Calculated properties

r2SCAN predicts that Hf4TiIn (#12) has a mean Bader charge (Hf) of 0.15 e, a mean Bader charge (Ti) of 0.54 e and a mean Bader charge (In) of -1.16 e.